We ran r²SCAN on interstitial O in monoclinic HfO2 (space group P21/c) (net spin 1 μB at charge +1 and 0 μB at charge 0) (remark: one vibration describes it poorly; the host also self-traps holes; from an extrapolated curve; such barriers missed their lab check, and real ones can be far lower) and found that its classical thermal barrier for hole capture from the 1D configuration-coordinate model, starting charge state 0 is 0.20 eV and its hole capture barrier from Marcus theory (initial charge state 0) is 0.19 eV.
When Os on Al's site in α-Al2O3 (space group R-3c) (net spin 2 μB at charge +1 and 1 μB at charge 0) is calculated with r²SCAN (remark: from an extrapolated curve; such barriers missed their lab check, and real ones can be far lower), the classical thermal barrier for hole capture from the 1D configuration-coordinate model, starting charge state 0 is 0.89 eV.
When Zr_La in A-La2O3 (total magnetization (μB): 1 for q = 0, 0 for q = -1) is calculated with r²SCAN (remark: such barriers missed their lab check, and real ones can be far lower), the classical activation energy for electron capture at charge 0, from the CC diagram is 0.07 eV.
We ran DD-r²SCAN on Ti on Ga's site in wurtzite GaN (space group P63mc) (net spin 0 μB at charge +1 and 1 μB at charge 0) (remark: such barriers missed their lab check, and real ones can be far lower) and found that its classical activation energy for electron capture at charge +1, from the CC diagram is 0.01 eV, its nonradiative electron capture barrier in the Marcus approximation, charge state +1 before capture is 0.01 eV, its classical thermal barrier for hole capture from the 1D configuration-coordinate model, starting charge state 0 is 2.18 eV and its hole capture barrier from Marcus theory (initial charge state 0) is 2.00 eV.